oxygen-vacancy–hydrogen complex near the interface of an amorphous HfO$_{2}$ film on amorphous SiO$_{2}$, distance from interface 1 into the amorphous SiO$_{2}$: 5.5 Å by HSE06 (remark: one site in one model; the passivant doesn't stay bonded at the defect) => total spin magnetisation in charge state +2 1 μB, shortest bond length of the H atom, to O, charge state +2 1.000 Å, IAO charge of the H atom, charge state +2 0.42 e, Hirshfeld spin population of the most spin-polarized atom, Si, charge state +2 0.62 μB
HCl* + O* → OH* + Cl* on the mixed silicon–titanium-terminated (0001) surface of Ti$_{5}$Si$_{3}$ by optB88-vdW//rev-vdW-DF2 (remark: the same calculation in rev-vdW-DF2 missed its lab check; the program warned about an electronic state; an adsorbed atom has sunk below the surface) => E$_{TS}$ − E$_{IS}$, with the reactants adsorbed separately as the initial state 0.36 eV